{"formula": "an α-In2Se3-type monolayer of AlGaS2Se (S-Al-Se-Ga-S from the bottom)", "case": "the polar form is the one with its fourfold metal below, in a form with the polarity reversed, on its own relaxed lattice", "xc": "r2SCAN+rVV10", "remark": "not checked against measurements", "energy relative to the polar form [meV per 5-atom cell]": -346.59}